Calculated properties

With r2SCAN meta-GGA, we obtain for W at the Σ9 (221)[1$\bar{1}$0] symmetric tilt boundary in face-centred cubic Ir (substituted for Ir, areal solute concentration 1.13 atoms/nm²) a shortest W-Ir distance of 2.64 Å, a Bader charge of the W solute of 1.40 e and an expansion normal to the boundary, relative to the clean one of 0.00 Å.